Ba<sub>3</sub>CaBiI<sub>5</sub> (Cmmm); HSE06; calculated band gap: 1.41 eV
Ra<sub>4</sub>GaTe<sub>5</sub> (C2/m); r²SCAN; calculated band gap: 1.92 eV
EuBrCl (Pnma); PBE; calculated band gap: 0.97 eV
Lu<sub>2</sub>CdTe<sub>4</sub> (Fd-3m), start: r²SCAN; GW (G0W0 from r2SCAN); calculated band gap: 1.11 eV
Na<sub>2</sub>ZnSnO<sub>4</sub> (Pc); PBE; calculated band gap: 1.81 eV
Na<sub>2</sub>ZnSiS<sub>4</sub> (Pc); DD-r2SCANH with spin-orbit coupling; calculated band gap: 5.28 eV
YH<sub>2</sub>S<sub>2</sub>I (P2<sub>1</sub>/m); HSE06; calculated band gap: 3.15 eV
Cs2Rh3Te4 (Fmmm); PBE; calculated band gap: 0.00 eV